Simulation summary

F_1 on Ag(110); r2SCAN+rVV10 (remark: this method missed its lab check on barriers); E_a for hopping along the fast-diffusion direction: 0.035 eV
ordered Hf0.5Zr0.5O2 (space group Cmmm), Pt dopant on a Hf site; HSE06 (remark: a charge may not be stable); PL FWHM (300 K, hole capture, initial charge -1): 0.82 eV